Simulation summary

Formula	Symmetry	System	Theory	Remark	Result
Sn5Ge2Si3	Imm2	-2.4% biaxial strain in the (100) plane, other dimensions held	OFR2	-	density of states within about 0.2 eV of the Fermi level 0.096 states/eV per atom
AgSTeTl	I2₁2₁2₁, no. 24	-	LDA	doubtful: it includes the strain energy of another functional's geometry	energy of formation -0.08 eV/atom
C₃Mo₄TaV	P3m1, no. 156	-	PET-OMat-S (machine-learned potential)	without LO-TO splitting	top optical phonon 648 cm-1
Cu₂W₃	I4/mmm, no. 139	-	rVV10	-	energy of formation 0.33 eV/atom